Calculated properties

slab model of the orthorhombic Pca21 ZrO2 (100) surface (free-standing, 6 cation layers), polar axis c, 1×2 cell, bare, doped with 1 N for O and 1 F for O per 51 Å² cell, dopants in the outermost cation layer
functional: r2SCAN+rVV10
remark: not checked against measurements
average bond-vector distortion on doping, cation layer 1 counted from the dopant side: 0.14 Å
average bond-vector distortion on doping, cation layer 2 counted from the dopant side: 0.08 Å
average bond-vector distortion on doping, cation layer 3 counted from the dopant side: 0.04 Å
average bond-vector distortion on doping, cation layer 4 counted from the dopant side: 0.02 Å
average bond-vector distortion on doping, cation layer 5 counted from the dopant side: 0.01 Å
average bond-vector distortion on doping, cation layer 6 counted from the dopant side: 0.01 Å

gaseous Rh(acac)(CO), name: (acetylacetonato)(carbonyl)rhodium
functional: G0W0@ωB97X-D3(BJ)//ωB97X-D3(BJ)
remark: not checked against measurements
BE of occupied level 13 (levels counted from the highest, degeneracies grouped): 14.7 eV
BE of occupied level 14 (levels counted from the highest, degeneracies grouped): 15.2 eV
BE of occupied level 15 (levels counted from the highest, degeneracies grouped): 15.4 eV
BE of occupied level 16 (levels counted from the highest, degeneracies grouped): 16.3 eV
BE of occupied level 17 (levels counted from the highest, degeneracies grouped): 16.8 eV
BE of occupied level 18 (levels counted from the highest, degeneracies grouped): 17.9 eV

surface reaction CH2C(C)CH* → CH2CC* + CH* over Al-terminated D0_23-ZrAl3(110)
functional: rev-vdW-DF2
remark: this method missed its lab check
E_TS − E_IS, with the adsorbed reactant as initial state: 1.57 eV

In2O3 (amorphous), O atom (neighbours In at 2.08 Å (which has 5 O), In at 2.20 Å (6 O), In at 2.29 Å (5 O), In at 2.45 Å (6 O); 2.32 Å from the defect) at an O vacancy (charge +2; the missing O was bonded to 4 In; nearest metals In at 2.5 Å, In at 2.5 Å, In at 2.5 Å, In at 2.7 Å and In at 3.5 Å)
functional: LAK ΔSCF on r2SCAN geometries
remark: not checked against measurements; a learned potential made the glass; without the cell's charged background, about 0.2 eV higher per unit of positive charge
E_B(O 1s) − ⟨E_B(O 1s, defect-free film)⟩: 0.10 eV